Computed values

With LAK on r2SCAN geometries, we obtain for a Zn atom (bonded to 4 O; 3.97 Å from the defect) at an O vacancy holding two H (charge 0; as two H on metals; the missing O was bonded to 3 In and 1 Zn; nearest metals In at 2.0 Å, In at 2.1 Å, Zn at 2.5 Å, In at 2.6 Å and Zn at 3.2 Å) in amorphous mixed oxide of indium, gallium and zinc in the atomic proportions 2:1:3 (remark: such values missed their lab check; a learned potential made the glass) a C_Q(⁶⁷Zn) of -26.4 MHz.

Calculations on a Zn atom (bonded to 5 O; 3.36 Å from the defect) at interstitial H (charge +1; as a hydroxyl; nearest metals Ga at 2.4 Å, Zn at 2.5 Å, In at 2.6 Å, In at 2.8 Å and Zn at 3.4 Å) in amorphous mixed oxide of indium, gallium and zinc in the atomic proportions 1:4:1 with HSE06 on r2SCAN geometries (remark: such values missed their lab check; a learned potential made the glass) yield a C_Q(⁶⁷Zn) of 26.2 MHz.

With DFT (r2SCAN), we obtain for a Zn atom (neighbours O at 1.88, 1.97 and 2.10 Å; H at 1.64 Å; nearest metal Zn at 2.64 Å; 1.61 Å from the defect) at an O vacancy holding one H (charge +1; as H on metal; the missing O was bonded to 1 Ga and 3 Zn; nearest metals Zn at 1.6 Å, Ga at 2.3 Å, Zn at 2.5 Å, Ga at 3.0 Å and Zn at 3.2 Å) in amorphous mixed oxide of indium, gallium and zinc in the atomic proportions 1:3:6 (remark: such values missed their lab check; a learned potential made the glass) a C_Q(⁶⁷Zn) of 34.8 MHz and an asymmetry parameter η of the electric field gradient tensor of 0.55.

Calculations on a Zn atom (bonded to 4 O at 1.95 to 2.03 Å) in amorphous oxide of In and Zn in the atomic ratio 1:5 (defect-free, quenched sample 5) with DFT (r2SCAN) (remark: such values missed their lab check; a learned potential made the glass) yield a C_Q(⁶⁷Zn) of 18.7 MHz and an asymmetry parameter η of the electric field gradient tensor of 0.76.

With HSE06 on r2SCAN geometries, we obtain for a Zn atom (bonded to 4 O; 2.82 Å from the defect) at an O vacancy (charge 0; the missing O was bonded to 1 In and 2 Zn; nearest metals Zn at 1.6 Å, Zn at 1.6 Å, In at 2.1 Å, Zn at 2.8 Å and In at 3.0 Å) in amorphous mixed oxide of indium, gallium and zinc in the atomic proportions 1:1:2 (remark: such values missed their lab check; a learned potential made the glass) a C_Q(⁶⁷Zn) of 16.4 MHz.

Calculations on a Zn atom (bonded to 4 O; 3.30 Å from the defect) at an O vacancy (charge +2; the missing O was bonded to 1 In and 3 Zn; nearest metals Zn at 2.2 Å, Zn at 2.4 Å, Zn at 2.4 Å, In at 2.6 Å and Zn at 3.1 Å) in amorphous In-Zn oxide (In:Zn = 1:3) with LAK on r2SCAN geometries (remark: such values missed their lab check; a learned potential made the glass) yield a C_Q(⁶⁷Zn) of -15.9 MHz.

Calculations on a Zn atom (bonded to 4 O; 2.80 Å from the defect) at interstitial H (charge -1; as H on metal; nearest metals Zn at 1.6 Å, Zn at 1.7 Å, Zn at 2.8 Å, Zn at 3.1 Å and Zn at 3.2 Å) in amorphous oxide of Ga and Zn in the atomic ratio 1:5 with HSE06 on r2SCAN geometries (remark: such values missed their lab check; a learned potential made the glass; usually not the lowest form at this charge; includes a lasting rearrangement of the glass) yield a C_Q(⁶⁷Zn) of 28.0 MHz.

With HSE06 on r2SCAN geometries, we obtain for a Zn atom (neighbours O at 1.92, 1.97, 1.97 and 2.04 Å; nearest metal Zn at 2.67 Å; 3.81 Å from the defect) at interstitial H (charge +1; as a hydroxyl; nearest metals Ga at 2.4 Å, In at 2.6 Å, Zn at 2.9 Å, In at 3.1 Å and In at 3.2 Å) in amorphous mixed oxide of indium, gallium and zinc in the atomic proportions 5:1:6 (remark: such values missed their lab check; a learned potential made the glass) a C_Q(⁶⁷Zn) of 22.8 MHz and an asymmetry parameter η of the electric field gradient tensor of 0.75.

Calculations on a Zn atom (bonded to 4 O at 1.94 to 2.03 Å) (the lower in coupling of 2 such) in amorphous oxide of Ga and Zn in the atomic ratio 1:2 (defect-free, quenched sample 5) with DFT (r2SCAN) (remark: such values missed their lab check; a learned potential made the glass) yield a C_Q(⁶⁷Zn) of 18.0 MHz and an asymmetry parameter η of the electric field gradient tensor of 0.51.

With HSE06 on r2SCAN geometries, we obtain for a Zn atom (bonded to 4 O; 2.27 Å from the defect) at an O vacancy holding two H (charge 0; as two H on metals; the missing O was bonded to 2 Ga and 1 Zn; nearest metals Ga at 1.8 Å, Ga at 1.9 Å, Zn at 2.4 Å, Zn at 2.6 Å and Ga at 3.4 Å) in amorphous Ga-Zn oxide (Ga:Zn = 1:1) (remark: such values missed their lab check; a learned potential made the glass; includes a lasting rearrangement of the glass; the sign means little, as η is near 1) a C_Q(⁶⁷Zn) of -18.4 MHz.

Calculations on a Zn atom (bonded to 4 O; 2.70 Å from the defect) at an O vacancy holding two H (charge +2; as one H on metal and a hydroxyl; the missing O was bonded to 2 Ga and 1 Zn; nearest metals Ga at 1.7 Å, Zn at 2.0 Å, Ga at 2.5 Å, Zn at 2.9 Å and Ga at 3.1 Å) in amorphous Ga-Zn oxide (Ga:Zn = 2:1) with LAK on r2SCAN geometries (remark: such values missed their lab check; a learned potential made the glass; includes a lasting rearrangement of the glass) yield a C_Q(⁶⁷Zn) of 21.9 MHz.

With LAK on r2SCAN geometries, we obtain for a Zn atom (bonded to 4 O; to 3 O without the defect; 3.36 Å from the defect) at interstitial H (charge +1; as a hydroxyl; nearest metals Ga at 2.4 Å, Zn at 2.6 Å, Ga at 2.7 Å, Ga at 2.9 Å and Zn at 3.0 Å) in amorphous In-Ga-Zn oxide (In:Ga:Zn = 1:3:2) (remark: such values missed their lab check; a learned potential made the glass) a C_Q(⁶⁷Zn) of -36.4 MHz.

With HSE06 on r2SCAN geometries, we obtain for a Zn atom (bonded to 5 O; 3.85 Å from the defect) at interstitial H (charge +1; as a hydroxyl; nearest metals Zn at 2.4 Å, In at 2.6 Å, In at 2.8 Å, In at 2.8 Å and In at 3.4 Å) in amorphous oxide of In and Zn in the atomic ratio 2:1 (remark: such values missed their lab check; a learned potential made the glass; includes a lasting rearrangement of the glass) a C_Q(⁶⁷Zn) of -16.1 MHz.

Calculations on a Zn atom (bonded to 4 O; 3.45 Å from the defect) at an O vacancy with one H 2.1 Å away (charge -1; as H on metal; the missing O was bonded to 2 In, 1 Ga and 1 Zn; the metals nearest to the vacant site are In at 1.3 Å, In at 2.1 Å, Ga at 2.3 Å, Zn at 2.7 Å and Ga at 3.4 Å) in non-crystalline InGaZnO4 formed by cooling at 3 kelvin per picosecond with LAK on r2SCAN geometries (remark: such values missed their lab check; a learned potential made the glass; metals trap two of the electrons, and in HSE06 such forms are almost never as stable as charge +1) yield a C_Q(⁶⁷Zn) of 26.4 MHz.

Calculations on a Zn atom (bonded to 4 O; 2.50 Å from the defect) at interstitial H (charge -1; as a hydroxyl; nearest metals In at 2.2 Å, Zn at 2.3 Å, Zn at 2.3 Å, Zn at 2.5 Å and Zn at 2.8 Å) in amorphous oxide of In and Zn in the atomic ratio 1:1 with LAK on r2SCAN geometries (remark: such values missed their lab check; a learned potential made the glass; it may ionize in a larger cell; metals trap two of the electrons, and in HSE06 such forms are almost never as stable as charge +1) yield a C_Q(⁶⁷Zn) of -18.4 MHz.

Calculations on a Zn atom (with a share of the trapped electrons; neighbours O at 1.90 and 2.05 Å; nearest metal Zn at 2.39 Å; 1.72 Å from the defect) at an O vacancy (charge 0; the missing O was bonded to 1 In and 3 Zn; nearest metals Zn at 1.7 Å, Zn at 1.8 Å, In at 2.2 Å, Zn at 2.7 Å and In at 3.0 Å) in amorphous oxide of In and Zn in the atomic ratio 1:2 with HSE06 on r2SCAN geometries (remark: such values missed their lab check; a learned potential made the glass; it may ionize in a larger cell; includes a lasting rearrangement of the glass) yield a C_Q(⁶⁷Zn) of 39.9 MHz and an asymmetry parameter η of the electric field gradient tensor of 0.84.